Crystal, System, Functional, Remark, Result
methylated amorphous SiO₂ with 2.8 Si-CH₃/nm² and 1.4 OH/nm² (model of SiOCH), "reaction C-H* + RuO4 → C-(RuO4·H)* at a full inhibitor layer of octylphosphonic acid (bound by OctPO3H2 + OH* → PC8H18O3* + H2O; 0.7 per nm²), 1.45 nm² surface unit cell, gas-phase pressure of 10 Pa", transition-state theory on rev-vdW-DF2//r2SCAN+rVV10, not checked against measurements; an unconfirmed saddle; one patch of a glass that a learned potential made; the slab may have a lower form; with estimated vibrations, log10 of the rate constant from the adsorbed state in s⁻¹ at 250 °C 1.8
"clean (010) face of orthorhombic NiSi (Pnma, shortest axis b)", "N atom (bonded to 3 F, and to Ni of the surface) of intact adsorbed NF3, 0.89 nm⁻² coverage", RPBE ΔSCF on r2SCAN+rVV10 geometries, "not checked against measurements; the thin slab distorts; the surface is metastable, as it has a lower form; at best metastable, as a reacted form is lower", shift in N 1s core ionisation energy (binding energy plus adsorbate-free surface work function) relative to nitrogen attached to 3 F in NF₃ gas -4.33 eV
gas-phase reaction Zn(iBu)Cl → ZnHCl + Me2C=CH2, -, transition-state theory on ωB97M-V//PBE0-D3(BJ), not checked against measurements, log10[k∞(200 °C)/s⁻¹] -9.0; log10[k∞(300 °C)/s⁻¹] -5.1; log10[k∞(400 °C)/s⁻¹] -2.3
amorphous indium gallium zinc oxide with an atomic ratio of In:Ga:Zn = 3:1:2, "Ga atom (bonded to 5 O; to 4 O without the defect; 3.12 Å from the defect) at an O vacancy holding two H (charge +2; as one H on metal and a hydroxyl; the missing O was bonded to 2 In, 1 Ga and 1 Zn; nearest metals In at 2.0 Å, In at 2.2 Å, Ga at 2.2 Å, Zn at 2.9 Å and Ga at 3.4 Å)", r²SCAN, such values missed their lab check; a learned potential made the glass, C_Q(⁷¹Ga) 23.7 MHz; EFG asymmetry parameter η 0.16
body-centered cubic Mo, "indium–vacancy pair moving on the molybdenum sublattice, path: the lowest for long-range travel", PBEsol, -, migration energy barrier 1.56 eV
"In-doped wurtzite AlN with In on 16.7% of cation sites, confined to alternate (0001) planes", "Al₄₀In₈N₄₈ cell relaxed to zero stress, spatially uniform P reversal passing through the layered hexagonal configuration", PBEsol, the same calculation in r2SCAN+rVV10 missed its lab check; real films switch at far lower fields, "theoretical intrinsic coercivity from the steepest slope of the polarization-reversal path, forward 34.0 MV/cm; intrinsic coercive field for backward switching, from the steepest slope of the energy path 34.1 MV/cm"
gas-phase dissociation Ti(NH2)2(NMe2)2 → Ti(NH2)2(NMe2) + NMe2, -, r2SCAN-D4//ωB97X-D3(BJ), not checked against measurements, "bond strength (BDE, 0 K) 3.21 eV"
SiCl₃ adsorbate on a Si/Ti-terminated (131) slab of C54-type TiSi₂ (bulk axes a < b < c), -, rev-vdW-DF2, "this method missed its lab check; some starts fell apart, so it may be short-lived", formation energy w.r.t. HCl(g) + SiH₄(g) + H₂(g) -4.48 eV
"(Al,Gd):ZrO₂, tetragonal P42/nmc, 6.25% Al plus 6.25% Gd cation-site substitution with compensating vacancies on 3.12% of O sites", "fully relaxed, single Zr₂₈Al₂Gd₂O₆₂ SQS", r2SCAN+rVV10, -, unit-cell volume per cation site 33.41 Å3
Ge (Fd-3m) with B on 0.781% of the Ge sites (3.4×10²⁰ cm⁻³), "periodic array of neutral dopants, at the undoped r2SCAN lattice, no spin-orbit coupling, conduction band edge taken at L", LAK on r2SCAN geometries, not checked against measurements, "Fermi-surface band velocity as a fraction of the undoped band's, corrected for folding by the dopant superlattice 0.99; unfolded spectral weight at the Fermi level 99 %; B-derived fraction of the band at the Fermi level EF 0.7 %; wavefunction weight of the undoped band on the replaced atom at kF 0.8 %"
gaseous BrF2⁺, "singlet, cation of: bromine difluoride", ωB97X-D3(BJ), -, zero point energy (ZPE) 0.117 eV
Pca2_1 ZrO₂ (001) slab in vacuum (6 cation layers), "in-plane lattice biaxially strained by -1.5%, c is the polar axis, negative face decorated with H⁺ and positive face with OH⁻, each at 1 per 26 Å²", HSE06 on r2SCAN+rVV10 geometries, this method missed its lab check; sensitive to the arrangement of H; the k-mesh can miss a band edge, "bulk-based ionization potential (IP) of the positive polar face 7.45 eV; IP (bulk VBM, P⁻ surface) 7.87 eV"
"bare Al(110) following oxygen adsorption, 8.9 × 10¹⁴ cm⁻² O added", cell area 0.90 nm², r2SCAN+rVV10, "a rebuilt layer, which a real surface needn't reach", "N_broken (back bonds, per cell) 23"
"initially bare Si(100), with buckled dimers (p(2×2)), after adsorbing 3.4 HBr per nm²", 1.18 nm² cell, r2SCAN+rVV10, -, average Bader charge on added Br atoms coordinated to 1 Si -0.69 e; mean length of the Br-Si bonds formed by added Br with Si coordination number 1 2.244 Å
an isolated pair of neutral Si and Ba atoms, "lowest electronic state found, head-on collision, by centre-of-mass energy", scalar-relativistic ωB97M-V, not checked against measurements, turning-point distance for a collision energy of 1 eV 2.074 Å; turning-point distance for a collision energy of 3 eV 1.925 Å; turning-point distance for a collision energy of 10 eV 1.687 Å; turning-point distance for a collision energy of 30 eV 1.431 Å; turning-point distance for a collision energy of 100 eV 1.119 Å; turning-point distance for a collision energy of 300 eV 0.817 Å
"hydroxylated monoclinic HfO2(-111), with 2.3 terminal OH and 2.3 bridging OH per nm²", "F atom (bonded to C; one of 5 alike) of intact adsorbed hexafluoroacetylacetone (enol), coverage 0.76 per nm²", r2SCAN on r2SCAN+rVV10 geometries, "at best metastable, as a reacted form is lower; a bond of the surface opens", "atoms-in-molecules (AIM) charge on F in the ground state -0.66 e; Bader charge of F with the core hole (hole charge included) 0.07 e; number of electrons gained by the adsorbate on core-hole formation from Bader analysis, which overestimates the charge transfer 0.17; range (max − min) of F 1s shifts over like atoms in the initial-state approximation 0.14 eV"
gas-phase reaction InH(OH₂)⁻ (weakly bound complex) → In(OH₂) + H⁻, -, ωB97M-V//ωB97X-D3(BJ), not checked against measurements, ΔE_diss(0 K) 2.27 eV
the reaction P(CH3)2* → PCH3* + CH3* on Al-terminated θ-CuAl2(001), -, rev-vdW-DF2, not checked against measurements, reaction energy with each species adsorbed separately -0.41 eV
the gas-phase protolysis SiF4 + HCl → SiClF3 + HF, -, CCSD(T)//ωB97X-D3(BJ), -, molar reaction enthalpy ΔrH at T = 298 K 60.2 kJ mol⁻¹
H_i near the a-Al₂O₃/a-In₃GaZn₂O₈ interface, "0.2 Å deep in the amorphous Al₂O₃ measured from interface #2, number of bonds: 1 to O for charge +1 e, 1 to Ga for charge -1 e", HSE06, "one site in one model; a metastable level; the H stays a proton, with its electrons on the stack's own atoms; this method missed its lab check", "defect level (0/-1) above EV of a-In₃GaZn₂O₈ 2.26 eV; EC − Et (0/-1, a-In₃GaZn₂O₈) 0.00 eV; defect level (0/-1) above EV of a-Al₂O₃ 2.76 eV; EC − Et (0/-1, a-Al₂O₃) 2.68 eV"
gaseous TiCl3(NHtBu), name: (tert-butylamido)trichlorotitanium, ωB97X-D3(BJ), -, Hirshfeld charge of the titanium atom 0.44 e; lowest Hirshfeld (stockholder) charge at any one chlorine centre -0.17 e; highest net charge on an individual chlorine atom from Hirshfeld population analysis -0.15 e; Hirshfeld charge on the tert-butylamido ligand 0.04 e
the gas-phase dissociation LuF → Lu + F, -, CCSD(T)//ωB97X-D3(BJ), "not checked against measurements; includes a large, rough spin-orbit shift; an atom's spin-orbit lowering may be too small", "bond strength (BDE, 0 K) 7.37 eV"
MoOBr adsorbed on Si-terminated Mo3Si(110), -, rev-vdW-DF2, this method missed its lab check on binding energies, Gibbs adsorption energy within the harmonic approximation at 200 °C and 10 Pa -3.80 eV; Gibbs adsorption energy within the harmonic approximation at 300 °C and 10 Pa -3.50 eV; Gibbs adsorption energy within the harmonic approximation at 400 °C and 10 Pa -3.21 eV
clean Ru(0001), "surface Ru atom (bonded to 9 Ru, and to N of the adsorbate; 0.1 Å above the adsorbate-free surface's top heavy atom) beside intact adsorbed SiMe3(NMe2), 0.99 nm⁻² coverage", r2SCAN ΔSCF on r2SCAN+rVV10 geometries, "its lab check passed, but had no case like this", "binding energy of the Ru 3d5/2 photoemission line (zero at the Fermi level, calibrated using one measured line) 279.75 eV; ΔEB(Ru 3d5/2) relative to the substrate line -0.25 eV; initial-state contribution to the Ru 3d5/2 core-level shift relative to the substrate peak -0.20 eV; final-state relaxation term in BE(Ru 3d5/2) − BE(substrate Ru 3d5/2) -0.05 eV"